breaking of the Si-P bond of Si(OH)$_{3}$-PH$_{2}$ by H2O in water, with Si(OH)$_{3}$-PH$_{2}$ as a cluster model of P-doped silicon, 3 additional explicit water molecules, pure water, associative mechanism | r²SCAN-D4/SMD//B3LYP-D4 (remark: this method missed its lab check) | free energy of the pre-reaction complex with respect to the isolated reactants at 25 °C: 6.6 kJ/mol | relative Gibbs energy of TS1 (Si-O formation, 25 °C, separated reactants taken as zero): 55.0 kJ/mol | G$_{rel}$ of the 1st intermediate (adduct, T = 25 °C, referenced to separated reactants): 49.4 kJ/mol | ΔG‡ of the second TS (Si–P scission with H transfer, 25 °C) measured from the separated reactants: 77.6 kJ/mol | Gibbs free energy change at 25 °C from the separated reactants to the second intermediate, with the bond broken and a new group bonded to the central atom: 44.2 kJ/mol | free energy of the H-transfer transition state TS3 relative to the isolated reactants at 25 °C: 54.8 kJ/mol
aqueous cleavage of the B-O bond of B(OH)F-OSi(OH)3 (a cluster model of borosilicate glass) by F⁻ with NH4⁺, associative route in 1 M pre-associated etchant with 3 extra explicit solvent waters | PBE0-D3(BJ)/SMD//B3LYP-D4 (remark: this method missed its lab check) | free energy of the pre-reaction complex with respect to the isolated reactants at 25 °C: 4.6 kJ/mol | G$_{rel}$ of the 1st intermediate (adduct, T = 25 °C, referenced to separated reactants): -29.2 kJ/mol | Gibbs energy ΔG of the 2nd intermediate (addition complex) relative to the infinitely separated reactants at 25 °C: 26.2 kJ/mol | relative Gibbs energy of the post-reaction complex (25 °C, separated reactants as zero): -22.1 kJ/mol
aqueous-phase H$_{2}$O$_{2}$ oxidation of the Si-Si bond in a SiF$_{3}$-Si(SiH$_{3}$)(GeH$_{3}$)$_{2}$ cluster representing SiGe, 3 more waters included explicitly, 1 mol dm⁻³ etchant, oxidation proceeds stepwise | r²SCAN-D4/SMD//B3LYP-D4 (remark: this method missed its lab check) | free energy of the pre-reaction complex with respect to the isolated reactants at 25 °C: 30.0 kJ/mol | first transition-state free energy with respect to infinitely separated reactants (silicon–oxygen bond formation and hydrogen transfer, 25 °C): 26.3 kJ/mol | G(adduct intermediate) − G(separated reactants) at 25 °C: 19.2 kJ/mol | Gibbs energy of the second transition state relative to the separated reactants (2 Si-O bonds form, Si-Si breaks, O-O breaks and H transfer, 25 °C): 10.4 kJ/mol | relative Gibbs energy of the post-reaction complex (25 °C, separated reactants as zero): -491.0 kJ/mol
reaction of HCl with the aluminum silicate model compound Al(OH)$_{2}$(H$_{2}$O)-OSi(OH)$_{3}$ to break the Al–O bond under aqueous conditions, extra explicit H2O: 3, etchant: 1 mol/L, preassociated, pathway: metal binds incoming ligand first | r²SCAN-D4/SMD//B3LYP-D4 (remark: this method missed its lab check; includes the metal's uptake of water; the metal may hold too few waters; forms with a further bridge, which can be much lower, were left out) | free energy of the pre-reaction complex with respect to the isolated reactants at 25 °C: -43.3 kJ/mol
aqueous oxidation of the Si-B bond of SiH2(OH)-BH3⁻ (a cluster model of boron-doped silicon) by H2O2 with F⁻, concerted oxidation pathway, 3 extra explicit waters, 1 mol L⁻¹ pre-associated etchant | PBE0-D3(BJ)/SMD//B3LYP-D4 (remark: this method missed its lab check; continuum solvation is poor at so high a charge) | free energy of the pre-reaction complex with respect to the isolated reactants at 25 °C: 18.9 kJ/mol | transition-state Gibbs free energy relative to separated reactants, Si-O and B-O formation, Si-B and O-O cleavage and H transfer at 25 °C: 125.6 kJ/mol | relative Gibbs energy of the post-reaction complex (25 °C, separated reactants as zero): -447.8 kJ/mol
aqueous-phase reaction of OH⁻ with SiH(SiH$_{3}$)$_{2}$-SiH$_{3}$ (Si cluster model) that breaks the Si-Si bond, no extra explicit H2O, [etchant] = 1 M, associative mechanism | PBE0-D3(BJ)/SMD//B3LYP-D4 (remark: this method missed its lab check; with so few waters the separated reactants lie too high, so the etchant seems too reactive) | free energy of the pre-reaction complex with respect to the isolated reactants at 25 °C: 18.5 kJ/mol | relative Gibbs energy of TS1 (Si-O formation, 25 °C, separated reactants taken as zero): 34.8 kJ/mol | G$_{rel}$ of the 1st intermediate (adduct, T = 25 °C, referenced to separated reactants): -19.8 kJ/mol | ΔG(TS2, Si–Si cleavage) vs. separated reactants at 25 °C: 4.9 kJ/mol | Gibbs free energy change at 25 °C from the separated reactants to the second intermediate, with the bond broken and a new group bonded to the central atom: -7.6 kJ/mol | free energy of the H-transfer transition state TS3 relative to the isolated reactants at 25 °C: -3.7 kJ/mol
aqueous cleavage of the Si-B bond of Si(OH)3-BH3⁻ (a cluster model of boron-doped silicon) by F⁻, 3 extra explicit H2O, [etchant] = 1 M, dissociative mechanism | ωB97M-V/C-PCM//B3LYP-D4 (remark: this method missed its lab check; continuum solvation is poor at so high a charge) | free energy of the pre-reaction complex with respect to the isolated reactants at 25 °C: 26.7 kJ/mol | ΔG‡ of the first step (H transfer) measured from the separated reactants at 25 °C: 153.9 kJ/mol | free energy of INT1 (bond still intact) relative to isolated reactants at 25 °C: 52.4 kJ/mol | Gibbs free energy of TS2 (3 H transfers) relative to the separated reactants at 25 °C: 77.5 kJ/mol | G$_{IM2}$ − ΣG(isolated reactants) at 25 °C (bond-cleaved intermediate with the vacated site unoccupied): 52.1 kJ/mol | ΔG(isolated reactants → TS3) at 25 °C with the Si-F bond forming in TS3: 81.1 kJ/mol
acid hydrolysis of the Si–Br bond in Si(SiH$_{3}$)$_{3}$–Br (a cluster model of halogen-etched silicon) by H$_{3}$O⁺ in aqueous solution, no further explicit waters, etchant at 1 mol/L, direct path with no adduct | PBE0-D3(BJ)/SMD//B3LYP-D4 (remark: this method missed its lab check; with so few waters the separated reactants lie too high, so the etchant seems too reactive) | free energy of the pre-reaction complex with respect to the isolated reactants at 25 °C: 25.1 kJ/mol | ΔG‡ relative to separated reactants (Si-O forming, Si-Br breaking, H transfer, 25 °C): 195.8 kJ/mol | relative Gibbs energy of the post-reaction complex (25 °C, separated reactants as zero): 79.1 kJ/mol
reaction in water in which peracetic acid oxidizes the Si–Si bond of Si(OH)$_{3}$–SiF$_{3}$ (a molecular model of silicon), 3 more waters included explicitly, 1 mol dm⁻³ etchant, oxidation proceeds stepwise | ωB97M-V/SMD//B3LYP-D4 (remark: this method missed its lab check) | free energy of the pre-reaction complex with respect to the isolated reactants at 25 °C: 8.5 kJ/mol | first transition-state free energy with respect to infinitely separated reactants (silicon–oxygen bond formation and hydrogen transfer, 25 °C): 24.5 kJ/mol | relative Gibbs energy of the intermediate (bond unbroken, 25 °C, separated reactants = 0): 9.7 kJ/mol | second transition-state free energy at 25 °C for silicon–oxygen bond formation with hydrogen transfer and cleavage of the Si–Si and O–O bonds, referenced to infinitely separated reactants: 31.6 kJ/mol | relative Gibbs energy of the post-reaction complex (25 °C, separated reactants as zero): -576.5 kJ/mol
hydrolytic cleavage of the hafnium–oxygen bond of the HfO$_{2}$ model compound Hf(OH)$_{3}$-OHf(OH)$_{3}$ by H$_{3}$O⁺ in aqueous acid, extra explicit H2O: 6, etchant: 1 mol/L, reaction type: hydrolysis | LC-ωPBE-D3(BJ)/SMD//B3LYP-D4 (remark: this method missed its lab check; includes the metal's uptake of water; the metal may hold too few waters; forms with a further bridge, which can be much lower, were left out) | free energy of the pre-reaction complex with respect to the isolated reactants at 25 °C: -156.1 kJ/mol | relative Gibbs free energy of the Hf–O cleavage TS at 25 °C (separated reactants = 0): -92.2 kJ/mol | relative Gibbs energy of the post-reaction complex (25 °C, separated reactants as zero): -124.2 kJ/mol
aqueous-phase reaction of OH⁻ with Si(OH)$_{3}$-SiH$_{2}$F (Si cluster model) that breaks the Si-Si bond, associative attack at 1 molar etchant, with 3 more water molecules included explicitly | r²SCAN-D4/SMD//B3LYP-D4 (remark: this method missed its lab check) | free energy of the pre-reaction complex with respect to the isolated reactants at 25 °C: -26.3 kJ/mol | first transition-state free energy with respect to infinitely separated reactants (silicon–oxygen bond formation and hydrogen transfer, 25 °C): 21.2 kJ/mol | G$_{rel}$ of the 1st intermediate (adduct, T = 25 °C, referenced to separated reactants): 2.2 kJ/mol | ΔG(TS2, Si–Si cleavage) vs. separated reactants at 25 °C: 26.1 kJ/mol | Gibbs free energy change at 25 °C from the separated reactants to the second intermediate, with the bond broken and a new group bonded to the central atom: -27.6 kJ/mol | free energy of the H-transfer transition state TS3 relative to the isolated reactants at 25 °C: -32.5 kJ/mol
oxidation of the Ge-Ge bond in the Ge(OH)$_{3}$-GeH$_{3}$ cluster (a model for germanium) by CH3C(O)OOH in the presence of HF in aqueous medium, 3 additional explicit water molecules, 1 M preassociated etchant, stepwise oxidation | ωB97M-V/SMD//B3LYP-D4 (remark: this method missed its lab check) | free energy of the pre-reaction complex with respect to the isolated reactants at 25 °C: 16.5 kJ/mol | relative Gibbs energy of TS1 (Ge-F formation, 25 °C, separated reactants taken as zero): 53.2 kJ/mol | G$_{rel}$ of the 1st intermediate (adduct, T = 25 °C, referenced to separated reactants): 10.1 kJ/mol | Gibbs free energy of TS2 (3 H transfers) relative to the separated reactants at 25 °C: 64.0 kJ/mol | Gibbs energy ΔG of the 2nd intermediate (addition complex) relative to the infinitely separated reactants at 25 °C: 55.6 kJ/mol | ΔG(isolated reactants → TS3) at 25 °C with the Ge-O bond forming in TS3: 78.7 kJ/mol
aqueous Si-Si bond oxidation reaction SiH(OH)$_{2}$-SiH$_{3}$ + H$_{2}$SO$_{5}$ (cluster model of silicon), concerted oxidation pathway, 3 extra explicit waters, 1 mol L⁻¹ pre-associated etchant | r²SCAN-D4/SMD//B3LYP-D4 (remark: this method missed its lab check) | free energy of the pre-reaction complex with respect to the isolated reactants at 25 °C: 9.3 kJ/mol | transition-state Gibbs free energy relative to separated reactants, formation of 2 Si-O bonds with Si-Si and O-O cleavage and 3 H transfers at 25 °C: 60.3 kJ/mol | relative Gibbs energy of the post-reaction complex (25 °C, separated reactants as zero): -530.5 kJ/mol
Si–Si bond cleavage in the silicon cluster model SiHF$_{2}$-SiH$_{3}$ by HF and H$_{3}$O⁺ in aqueous solution, associative route in 1 M pre-associated etchant with 3 extra explicit solvent waters | ωB97M-V/SMD//B3LYP-D4 (remark: this method missed its lab check) | free energy of the pre-reaction complex with respect to the isolated reactants at 25 °C: 32.0 kJ/mol | relative Gibbs energy of TS1 (Si-F formation, 25 °C, separated reactants taken as zero): 36.6 kJ/mol | G(adduct intermediate) − G(separated reactants) at 25 °C: 36.0 kJ/mol | free energy of the second transition state (Si–Si bond breaking with hydrogen transfer) with respect to the isolated reactants at 25 °C: 110.2 kJ/mol | relative Gibbs energy of the post-reaction complex (25 °C, separated reactants as zero): -94.3 kJ/mol
hydrolytic cleavage of the silicon–oxygen bond of the SiO$_{2}$ model compound Si(OH)F$_{2}$-OSiH$_{3}$ by H$_{3}$O⁺ in aqueous acid, 1 extra explicit H2O, etchant concentration 1 mol/L, stepwise via adduct | LC-ωPBE-D3(BJ)/SMD//B3LYP-D4 (remark: this method missed its lab check; with so few waters the separated reactants lie too high, so the etchant seems too reactive) | free energy of the pre-reaction complex with respect to the isolated reactants at 25 °C: 29.9 kJ/mol | relative Gibbs energy of TS1 (Si-O formation, 25 °C, separated reactants taken as zero): 65.1 kJ/mol | G$_{rel}$ of the 1st intermediate (adduct, T = 25 °C, referenced to separated reactants): 60.2 kJ/mol | G(TS2) − G(separated reactants) for H transfer at 25 °C: 103.4 kJ/mol | Gibbs energy ΔG of the 2nd intermediate (addition complex) relative to the infinitely separated reactants at 25 °C: 84.0 kJ/mol | free energy of the third transition state (Si-O bond breaking with hydrogen transfer) with respect to the isolated reactants at 25 °C: 84.4 kJ/mol
Si–Si cleavage step in silicon wet etching by aqueous OH⁻ with N(CH$_{3}$)$_{4}$⁺ (cluster model Si(SiH$_{3}$)$_{2}$F-SiH$_{3}$), associative route in 1 M pre-associated etchant with 3 extra explicit solvent waters | r²SCAN-D4/SMD//B3LYP-D4 (remark: this method missed its lab check) | free energy of the pre-reaction complex with respect to the isolated reactants at 25 °C: 19.6 kJ/mol | G(adduct intermediate) − G(separated reactants) at 25 °C: -3.6 kJ/mol | free energy of the second transition state (Si–Si bond breaking with hydrogen transfer) with respect to the isolated reactants at 25 °C: 20.7 kJ/mol | relative Gibbs energy of the post-reaction complex (25 °C, separated reactants as zero): -98.3 kJ/mol
Si–N bond cleavage in Si(OH)F$_{2}$-NHSiH$_{3}$ (a silicon nitride cluster model) by HF$_{2}$⁻ with NH$_{4}$⁺ in aqueous solution, associative route in 1 M pre-associated etchant with 3 extra explicit solvent waters | r²SCAN-D4/SMD//B3LYP-D4 (remark: this method missed its lab check) | free energy of the pre-reaction complex with respect to the isolated reactants at 25 °C: 6.3 kJ/mol | relative Gibbs energy of TS1 (Si-F formation, 25 °C, separated reactants taken as zero): 26.6 kJ/mol | G$_{rel}$ of the 1st intermediate (adduct, T = 25 °C, referenced to separated reactants): -2.1 kJ/mol | Gibbs free energy of TS2 (2 H transfers) relative to the separated reactants at 25 °C: 3.8 kJ/mol | Gibbs energy ΔG of the 2nd intermediate (addition complex) relative to the infinitely separated reactants at 25 °C: -13.9 kJ/mol | ΔG(isolated reactants → TS3) at 25 °C with the Si-O bond forming in TS3: 11.8 kJ/mol
wet-etch step in which HBr in water breaks the Al-As bond of the AlAs cluster model Al(OH)$_{2}$(H$_{2}$O)-AsH$_{2}$, extra explicit H2O: 3, etchant: 1 mol/L, preassociated, pathway: direct, no adduct | ωB97M-V/C-PCM//B3LYP-D4 (remark: this method missed its lab check; includes the metal's uptake of water; the metal may hold too few waters) | free energy of the pre-reaction complex with respect to the isolated reactants at 25 °C: -37.0 kJ/mol | ΔG‡ of the first step (H transfer) measured from the separated reactants at 25 °C: 25.0 kJ/mol | ΔG of INT relative to isolated reactants at 25 °C (bond uncleaved, no new non-water ligand on the metal): -68.2 kJ/mol | relative free energy of the second TS (reference: separated reactants), Al–Br bond forming as the Al–As bond breaks, 25 °C: -26.6 kJ/mol | relative Gibbs energy of the post-reaction complex (25 °C, separated reactants as zero): -84.1 kJ/mol
wet-etch step in which H$_{3}$PO$_{4}$ in water breaks the Si-O bond of the SiO$_{2}$ cluster model Si(OSiH$_{3}$)(OH)$_{2}$-OSiH$_{3}$, no extra explicit H2O, [etchant] = 1 M, associative mechanism | PBE0-D3(BJ)/SMD//B3LYP-D4 (remark: this method missed its lab check) | free energy of the pre-reaction complex with respect to the isolated reactants at 25 °C: 11.0 kJ/mol | first transition-state free energy with respect to infinitely separated reactants (silicon–oxygen bond formation and hydrogen transfer, 25 °C): 75.0 kJ/mol | G(adduct intermediate) − G(separated reactants) at 25 °C: 64.1 kJ/mol | relative Gibbs energy of the post-reaction complex (25 °C, separated reactants as zero): 20.2 kJ/mol
Ge-H bond oxidation by H$_{2}$O$_{2}$ with HF in aqueous solution, GeH(SiH$_{3}$)$_{2}$-H cluster model of SiGe, concerted oxidation pathway, 3 extra explicit waters, 1 mol L⁻¹ pre-associated etchant | PBE0-D3(BJ)/SMD//B3LYP-D4 (remark: this method missed its lab check) | free energy of the pre-reaction complex with respect to the isolated reactants at 25 °C: 25.3 kJ/mol | free-energy barrier relative to infinitely separated reactants, Ge-O forms, H-O forms, Ge-H breaks, O-O breaks, H transfer, 25 °C: 116.9 kJ/mol | relative Gibbs energy of the post-reaction complex (25 °C, separated reactants as zero): -338.5 kJ/mol
aqueous cleavage of the Si-Si bond of SiH$_{2}$(NH$_{2}$)-SiH$_{3}$ (a cluster model of silicon-rich nitride) by OH⁻, associative attack at 1 molar etchant, with 3 more water molecules included explicitly | DLPNO-CCSD(T)/CBS//B3LYP-D4 plus ωB97M-V/SMD solvation (remark: this method missed its lab check) | free energy of the pre-reaction complex with respect to the isolated reactants at 25 °C: 29.4 kJ/mol | first transition-state free energy with respect to infinitely separated reactants (silicon–oxygen bond formation and hydrogen transfer, 25 °C): 42.7 kJ/mol | G$_{rel}$ of the 1st intermediate (adduct, T = 25 °C, referenced to separated reactants): 18.5 kJ/mol | ΔG(TS2, Si–Si cleavage) vs. separated reactants at 25 °C: 28.0 kJ/mol | Gibbs free energy change at 25 °C from the separated reactants to the second intermediate, with the bond broken and a new group bonded to the central atom: 2.5 kJ/mol | free energy of the H-transfer transition state TS3 relative to the isolated reactants at 25 °C: 10.0 kJ/mol
the aqueous cleavage of the Ta-O bond of TaO(OH)2-OTaO(OH)2 (a cluster model of Ta2O5) by HF2⁻, 2 further explicit waters, etchant at 1 mol/L, a path on which the metal first binds the new group | PBE0-D3(BJ)/SMD//B3LYP-D4 (remark: this method missed its lab check; includes the metal's uptake of water; the metal may hold too few waters; forms with a further bridge, which can be much lower, were left out) | free energy of the pre-reaction complex with respect to the isolated reactants at 25 °C: -34.5 kJ/mol | Gibbs free energy of the first intermediate (bond intact, new non-water ligand on the metal) relative to the separated reactants at 25 °C: -81.6 kJ/mol | ΔG of TS2 vs. separated reactants (Ta–F formation, 25 °C): -71.4 kJ/mol | G(INT2) − G(separated reactants) at 25 °C (bond intact, new non-aqua ligand on the metal): -121.7 kJ/mol | Gibbs free energy of TS3 (Ta-O bond cleavage) relative to the separated reactants at 25 °C: -57.9 kJ/mol | relative Gibbs energy of the post-reaction complex (25 °C, separated reactants as zero): -83.9 kJ/mol
HF/H$_{3}$O⁺ cleavage of the Si-O bond in Si(C$_{6}$H$_{5}$)(OH)$_{2}$-OSiH$_{3}$, a cluster model of a low-k film or silane monolayer, in aqueous solution, associative route in 1 M pre-associated etchant with 3 extra explicit solvent waters | PBE0-D3(BJ)/SMD//B3LYP-D4 (remark: this method missed its lab check) | free energy of the pre-reaction complex with respect to the isolated reactants at 25 °C: 11.6 kJ/mol | ΔG‡(TS1) relative to separated reactants (Si–F formation + 2 H transfers, 25 °C): 56.5 kJ/mol | G$_{rel}$ of the 1st intermediate (adduct, T = 25 °C, referenced to separated reactants): 27.9 kJ/mol | G(TS2) − G(separated reactants) for H transfer at 25 °C: 44.9 kJ/mol | Gibbs energy ΔG of the 2nd intermediate (addition complex) relative to the infinitely separated reactants at 25 °C: 42.6 kJ/mol | free energy of the H-transfer transition state TS3 relative to the isolated reactants at 25 °C: 45.1 kJ/mol
the aqueous cleavage of the Ge-O bond of GeF3-OSi(OH)3 (a cluster model of a silicate of Ge) by H3PO4, 3 further explicit waters, etchant at 1 mol/L, associative path | LC-ωPBE-D3(BJ)/SMD//B3LYP-D4 (remark: this method missed its lab check) | free energy of the pre-reaction complex with respect to the isolated reactants at 25 °C: 16.4 kJ/mol | G$_{rel}$ of the 1st intermediate (adduct, T = 25 °C, referenced to separated reactants): 9.9 kJ/mol | G(TS2) − G(separated reactants) for H transfer at 25 °C: 14.1 kJ/mol | Gibbs energy ΔG of the 2nd intermediate (addition complex) relative to the infinitely separated reactants at 25 °C: -35.4 kJ/mol | ΔG(isolated reactants → TS3) at 25 °C with the Ge-O bond forming in TS3: -12.4 kJ/mol | ΔG(INT3, adduct) vs. separated reactants at 25 °C: -51.7 kJ/mol